tetragonal germanium dioxide, Al atom occupying a Ge lattice site, charge 0, spin 1/2, about Cs symmetry, nucleus: O with 3 Ge at 1.87 to 1.93 Å, 2.65 Å from the atom with the most spin, mean of 2 alike by PBEsol on HSE06 geometries -> isotropic ¹⁷O hyperfine coupling a -0.84 MHz, axial ¹⁷O hyperfine coupling b (A∥ = a + 2b) -4.48 MHz, quadrupole coupling eQVzz/h of ¹⁷O 7.29 MHz, net spin on the atom (in its Voronoi cell) 0.025 electrons
α-quartz silica (P3$_2$21, no. 154), Cr atom occupying a Si lattice site, charge -1, spin 3/2, about C2 symmetry, nucleus: O with 2 Si at 1.61 to 1.63 Å, 4.4 Å from the atom with the most spin, mean of 2 alike by DD-PBE0 on HSE06 geometries -> isotropic ¹⁷O hyperfine coupling a -0.45 MHz, axial ¹⁷O hyperfine coupling b (A∥ = a + 2b) -0.19 MHz, quadrupole coupling eQVzz/h of ¹⁷O -5.08 MHz, net spin on the atom (in its Voronoi cell) 0.001 electrons
InGaZnO4 (P2/m), P on O's site, Ga and Zn ordered in rows, charge +2, spin 1/2, on the O site with 2 Ga and 2 Zn at a mean 2.03 Å, about C1 symmetry, nucleus: O with 1 Ga at 1.96 Å and 3 In at 2.18 to 2.33 Å, 2.77 Å from the atom with the most spin by PBEsol on HSE06 geometries (remark: this charge is never the stable one) -> isotropic ¹⁷O hyperfine coupling a -6.50 MHz, axial ¹⁷O hyperfine coupling b (A∥ = a + 2b) -6.69 MHz, quadrupole coupling eQVzz/h of ¹⁷O -1.58 MHz, net spin on the atom (in its Voronoi cell) 0.042 electrons
monoclinic hafnium oxide, Mo atom occupying a Hf lattice site, charge +1, spin 1/2, about C1 symmetry, nucleus: O with 1 Mo at 2.09 Å and 3 Hf at 2.19 to 2.30 Å, 2.09 Å from the atom with the most spin by DD-PBE0 on HSE06 geometries -> isotropic ¹⁷O hyperfine coupling a 0.37 MHz, axial ¹⁷O hyperfine coupling b (A∥ = a + 2b) -5.60 MHz, quadrupole coupling eQVzz/h of ¹⁷O -2.96 MHz, net spin on the atom (in its Voronoi cell) 0.031 electrons
baddeleyite (zirconia), interstitial C, charge +1, spin 1/2, about C1 symmetry, nucleus: O with 3 Zr at 2.02 to 2.13 Å, 2.56 Å from the atom with the most spin by HSE06 (remark: this charge is never the stable one) -> isotropic ¹⁷O hyperfine coupling a -7.34 MHz, axial ¹⁷O hyperfine coupling b (A∥ = a + 2b) -2.28 MHz, net spin on the atom (in its Voronoi cell) 0.014 electrons, net s spin on the atom (in its PAW sphere) 0.001 electrons, net p spin on the atom (in its PAW sphere) 0.010 electrons
wurtzite zinc oxide, Zn monovacancy next to a Mg atom occupying a Zn lattice site, charge -1, spin 1/2, about Cs symmetry, nucleus: O with 4 Zn at 1.96 to 1.99 Å, 3.01 Å from the atom with the most spin, mean of 2 alike by PBEsol on HSE06 geometries -> isotropic ¹⁷O hyperfine coupling a -1.02 MHz, axial ¹⁷O hyperfine coupling b (A∥ = a + 2b) -5.96 MHz, quadrupole coupling eQVzz/h of ¹⁷O -0.47 MHz, net spin on the atom (in its Voronoi cell) 0.035 electrons
sapphire (alumina), O monovacancy next to a Cl atom occupying an O lattice site, charge 0, spin 1/2, about C1 symmetry, nucleus: O with 4 Al at 1.82 to 2.01 Å, 2.62 Å from the atom with the most spin by r2SCAN on HSE06 geometries (remark: in a test radical the isotropic part was over 25% off the all-electron value) -> isotropic ¹⁷O hyperfine coupling a -72.6 MHz, axial ¹⁷O hyperfine coupling b (A∥ = a + 2b) -7.75 MHz
anatase titanium dioxide (I4$_1$/amd, no. 141), Cu atom occupying a Ti lattice site, charge +1, spin 2, about Cs symmetry, nucleus: O with 2 Ti at 1.91 to 1.93 Å and 1 Cu at 1.94 Å, 1.94 Å from the atom with the most spin by r2SCAN on HSE06 geometries (remark: a lower, rearranged state exists; in a test radical the isotropic part was over 25% off the all-electron value) -> isotropic ¹⁷O hyperfine coupling a -16.4 MHz, axial ¹⁷O hyperfine coupling b (A∥ = a + 2b) -5.12 MHz
hafnon (hafnium silicate), silicon–oxygen divacancy, charge -3, spin 1/2, about Cs symmetry, nucleus: O with 2 Hf at 1.92 to 1.98 Å, 4.51 Å from the atom with the most spin by HSE06 -> isotropic ¹⁷O hyperfine coupling a -5.08 MHz, axial ¹⁷O hyperfine coupling b (A∥ = a + 2b) -2.74 MHz, quadrupole coupling eQVzz/h of ¹⁷O 1.61 MHz, field-gradient asymmetry η 0.13, net spin on the atom (in its Voronoi cell) 0.037 electrons, net s spin on the atom (in its PAW sphere) 0.001 electrons